First-principles data

low-density amorphous InGaZnO4 (5.24 g/cm³), Zn atom (bonded to 4 O; 3.32 Å from the defect) at an O vacancy (charge +2; the missing O was bonded to 1 Ga and 2 Zn; nearest metals Zn at 2.1 Å, Zn at 3.1 Å, Zn at 3.3 Å, Zn at 3.4 Å and In at 3.4 Å) by LAK on r2SCAN geometries (remark: such values missed their lab check; a learned potential made the glass; includes a lasting rearrangement of the glass; the sign means little, as η is near 1) => ⁶⁷Zn NQCC (C_Q) -22.6 MHz
a-In–Ga–Zn–O with cation ratio In:Ga:Zn = 1:1:2, Zn atom (bonded to 4 O; 2.80 Å from the defect) at an O vacancy holding two H (charge +2; as one H on metal and a hydroxyl; the missing O was bonded to 1 In, 1 Ga and 2 Zn; nearest metals In at 2.0 Å, Zn at 2.2 Å, Zn at 2.4 Å, Ga at 2.6 Å and Zn at 3.5 Å) by HSE06 on r2SCAN geometries (remark: such values missed their lab check; a learned potential made the glass; includes a lasting rearrangement of the glass) => ⁶⁷Zn NQCC (C_Q) 10.0 MHz
amorphous indium zinc oxide with an atomic In:Zn ratio of 1:3, Zn atom (bonded to 4 O; 2.39 Å from the defect) at interstitial H (charge +1; as a hydroxyl; nearest metals Zn at 2.4 Å, Zn at 2.4 Å, Zn at 2.4 Å, In at 2.5 Å and In at 2.7 Å) by LAK on r2SCAN geometries (remark: such values missed their lab check; a learned potential made the glass; the sign means little, as η is near 1) => ⁶⁷Zn NQCC (C_Q) -22.9 MHz
amorphous In-Ga-Zn oxide (In:Ga:Zn = 1:1:4), Zn atom (bonded to 4 O at 1.89 to 2.19 Å), defect-free, quenched sample 3 by DFT-r2SCAN (remark: such values missed their lab check; a learned potential made the glass; the sign means little, as η is near 1) => ⁶⁷Zn NQCC (C_Q) -15.9 MHz, asymmetry η_Q of the quadrupole coupling tensor 0.99
a-In–Ga–Zn–O with cation ratio In:Ga:Zn = 3:1:2, Zn atom (bonded to 5 O at 1.98 to 2.42 Å), defect-free, quenched sample 5 by DFT-r2SCAN (remark: such values missed their lab check; a learned potential made the glass; the sign means little, as η is near 1) => ⁶⁷Zn NQCC (C_Q) -7.7 MHz, asymmetry η_Q of the quadrupole coupling tensor 0.95
a-In–Ga–Zn–O with cation ratio In:Ga:Zn = 5:1:6, Zn atom (bonded to 4 O; 3.08 Å from the defect) at interstitial H (charge -1; as a hydroxyl; nearest metals Zn at 2.4 Å, In at 2.6 Å, In at 2.8 Å, In at 2.9 Å and In at 3.1 Å) by HSE06 on r2SCAN geometries (remark: such values missed their lab check; a learned potential made the glass; metals trap two of the electrons, and in HSE06 such forms are almost never as stable as charge +1; includes a lasting rearrangement of the glass) => ⁶⁷Zn NQCC (C_Q) -14.6 MHz
amorphous Ga-Zn oxide (Ga:Zn = 1:5), Zn atom (bonded to 3 O; 2.81 Å from the defect) at an O vacancy (charge 0; the missing O was bonded to 1 Ga and 2 Zn; nearest metals Ga at 1.6 Å, Zn at 1.7 Å, Zn at 2.4 Å, Zn at 2.8 Å and Zn at 2.8 Å) by DFT-r2SCAN (remark: such values missed their lab check; a learned potential made the glass) => ⁶⁷Zn NQCC (C_Q) 48.9 MHz, asymmetry η_Q of the quadrupole coupling tensor 0.68